Computed values

Formula & Symmetry & Case & Functional & Result \\
\hline
HfZr3P3O & Immm & - & r2SCAN & ρ_calc 6.951 g/cm^3; nearest-neighbor distance averaged over all atoms 2.499 Å; unit-cell parameter a 7.226 Å; b-axis length 7.245 Å; c 10.24 Å; average distance d_avg from Zr to the 6 nearest atoms 2.561 Å \\
Ni3InSnSe2 & R-3m & neutral point defect V(Se), 28-atom cell, μ_i = μ_i(pure element) & GAM & defect formation energy 1.33 eV \\